Crystal & Symmetry & Case & Method & Result \\
\hline
Au4In3Sn3Sb2 & Cm & neutral Sn-on-Au antisite (next to 5 In and 3 Sb), 36-atom cell & r2SCAN & density of states within about 0.4 eV of the Fermi energy 0.403 states/eV per atom \\
Zr$_2$TaNbTe$_8$ & P$\bar{3}$m1, no. 164 & Sb incorporated on the Te sublattice (site 1 of 4), 1 in 24 & r²SCAN+D3(BJ) & density of states within about 0.4 eV of the Fermi energy 0.467 states/eV per atom \\
Mg$_2$TiRh$_4$In & P4/mmm, no. 123 & Ga incorporated on the In sublattice, 1 in 4 & r2SCAN & density of states within about 0.4 eV of the Fermi energy 0.261 states/eV per atom \\
WIr & Cmmm, no. 65 & - & LDA & density of states within about 0.4 eV of the Fermi energy 0.728 states/eV per atom \\
Y6BiSe5 & C2/m & - & r²SCAN+SOC & density of states within about 0.4 eV of the Fermi energy 0.449 states/eV per atom \\
MgSc$_3$S & Pm$\bar{3}$m, no. 221 & Se incorporated on the S sublattice, 12.5% Se & HSE06 & density of states within about 0.4 eV of the Fermi energy 0.582 states/eV per atom \\
RhBi$_2$ & P$\bar{1}$, no. 2 & - & r2SCAN & density of states within about 0.4 eV of the Fermi energy 0.283 states/eV per atom \\
Sr$_2$RhPtN & P4/mmm, no. 123 & O incorporated on the N sublattice, 1 in 6 & PBEsol & density of states within about 0.4 eV of the Fermi energy 0.366 states/eV per atom \\
Y$_4$CoGa$_3$ & Pmm2, no. 25 & neutral Co-on-Ga antisite (site 2 of 3), 32-atom cell & r²SCAN+rVV10 & density of states within about 0.4 eV of the Fermi energy 0.924 states/eV per atom \\
Nb$_4$N$_5$ & I4/m, no. 87 & P incorporated on the N sublattice (5-fold site), 1 in 20 & r2SCAN & density of states within about 0.4 eV of the Fermi energy 0.241 states/eV per atom \\
Ti$_2$SiMoC$_4$ & P3m1, no. 156 & neutral Ti-on-Mo antisite (site 2 of 2), 48-atom cell & r2SCAN & density of states within about 0.4 eV of the Fermi energy 0.361 states/eV per atom \\
Y$_2$LuAu$_5$ & Amm2, no. 38 & - & r2SCAN & density of states within about 0.4 eV of the Fermi energy 0.514 states/eV per atom; largest normal-mode wavenumber at the simulation cell's Brillouin-zone center 149.3 cm-1 \\
MgIn$_5$Se$_8$ & I$\bar{4}$m2, no. 119 & neutral vacancy on the In sublattice (4-fold site), 28-atom cell & HISS & density of states within about 0.4 eV of the Fermi energy 0.445 states/eV per atom \\
TaMoS$_4$ & R3m, no. 160 & neutral vacancy on the S sublattice (site 2 of 4), 24-atom cell & vdW-DF-C09 & density of states within about 0.4 eV of the Fermi energy 0.219 states/eV per atom \\
TiTaC & P3m1, no. 156 & neutral Ti-on-Ta antisite, 27-atom cell & rev-vdW-DF2 & density of states within about 0.4 eV of the Fermi energy 0.763 states/eV per atom \\
MgPd$_2$Au$_5$ & Pbam, no. 55 & Ag incorporated on the Pd sublattice, 1 in 8 & PBEsol & density of states within about 0.4 eV of the Fermi energy 0.276 states/eV per atom \\